When N2 adsorbed at the bare (100) face of cubic TaN, distorted (associative (non-dissociative) adsorption at 0.65 nm⁻²) is calculated with r²SCAN+rVV10 (remark: the thin slab distorts; the surface is metastable, as it has a lower form), the shortest bond length between an N atom of the adsorbate and an Ta atom of the surface is 2.01 angstrom and the largest adsorption-induced change in N-N bond length is 0.108 angstrom.

When HfCp(NMe2)3 adsorbed on bare Ta(110) (associative (non-dissociative) adsorption at 0.81 nm⁻²) is calculated with rev-vdW-DF2, the shortest bond length between an N atom of the adsorbate and an Ta atom of the surface is 2.25 angstrom.